the conversion of [RuO3(OH)(H2O)] to [RuO4]⁻ in water by H⁺ dissociation coupled with H2O elimination was studied in r2SCAN-D4/SMD//B3LYP-D4 with 12 explicit outer waters (remark: the same calculation in ωB97M-V/SMD missed its lab check; the method's mean absolute error on like measurements is 2.6 log units; spin-contaminated), where its negative base-10 logarithm of the acid dissociation constant at 25 °C equals -1.2.
Within PBE0-D3(BJ)/SMD//B3LYP-D4 with 12 explicit outer waters, the ionization of [Au(OH)(H2O)3]²⁺ in water to H⁺ and the conjugate base [Au(OH)2(H2O)2]⁺ (remark: the same calculation in ωB97M-V/SMD missed its lab check; the method's mean absolute error on like measurements is 2.2 log units) is found to have a negative base-10 logarithm of the acid dissociation constant at 25 °C of -2.9.
the ionization of [Pt(OH)2(H2O)4]²⁺ in water to H⁺ and the conjugate base [Pt(OH)3(H2O)3]⁺ was studied in ωB97M-V/SMD//B3LYP-D4 with 12 explicit outer waters (remark: this method missed its lab check; the method's mean absolute error on like measurements is 1.6 log units), where its negative base-10 logarithm of the acid dissociation constant at 25 °C equals -1.4 and its Δ_rG° at 25 °C equals -8.1 kJ mol⁻¹.
the aqueous equilibrium [Zn(OH)2(H2O)3] ⇌ [Zn(OH)3(H2O)]⁻ + H2O + H⁺ was studied in ωB97M-V/SMD//B3LYP-D4 with 12 explicit outer waters (remark: this method missed its lab check; the method's mean absolute error on like measurements is 1.6 log units), where its negative base-10 logarithm of the acid dissociation constant at 25 °C equals 9.9 and its Δ_rG° at 25 °C equals 56.7 kJ mol⁻¹.
the aqueous-phase conversion of [SnF(H2O)3]⁺ to [SnF(OH)(H2O)2] with release of H⁺ was studied in ωB97M-V/SMD//B3LYP-D4 with 12 explicit outer waters plus a DLPNO-CCSD(T) correction found without them (remark: the same calculation in ωB97M-V/SMD missed its lab check; the method's mean absolute error on like measurements is 1.9 log units), where its negative base-10 logarithm of the acid dissociation constant at 25 °C equals 5.4.
Within PBE0-D3(BJ)/SMD//B3LYP-D4 with 12 explicit outer waters, the ionization of [Cu(H2O)6]²⁺ in water to H⁺ and the conjugate base [Cu(OH)(H2O)5]⁺ (remark: the same calculation in ωB97M-V/SMD missed its lab check; the method's mean absolute error on like measurements is 2.2 log units) is found to have a negative base-10 logarithm of the acid dissociation constant at 25 °C of 2.9.
the dissociation of [In(C2H8N2)(H2O)4]³⁺ into [In(C2H8N2)(OH)(H2O)3]²⁺ and H⁺ in water (ligand, in any protonation state: ethylenediamine) was studied in PBE0-D3(BJ)/SMD//B3LYP-D4 with 12 explicit outer waters (remark: the same calculation in ωB97M-V/SMD missed its lab check; the method's mean absolute error on like measurements is 2.2 log units), where its negative base-10 logarithm of the acid dissociation constant at 25 °C equals 2.9.
the aqueous-phase conversion of [Ni(H2PO4)(H2O)5]⁺ to [Ni(HPO4)(H2O)5] with release of H⁺ (ligand, in any protonation state: phosphate) was studied in ωB97M-V/C-PCM//B3LYP-D4 with no outer waters and a literature proton hydration energy (remark: the same calculation in ωB97M-V/SMD missed its lab check), where its negative base-10 logarithm of the acid dissociation constant at 25 °C equals 4.1.
the loss of H⁺ from the neutral complex [Ge(C6H4O2)(OH)2(H2O)] to give [Ge(C6H4O2)(OH)3]⁻ in water (ligand, in any protonation state: catecholate) was studied in DLPNO-CCSD(T)/CBS//B3LYP-D4 plus ωB97M-V/SMD solvation with no outer waters and a literature proton hydration energy (remark: the same calculation in ωB97M-V/SMD missed its lab check; the method's mean absolute error on like measurements is 4.4 log units), where its negative base-10 logarithm of the acid dissociation constant at 25 °C equals 2.3.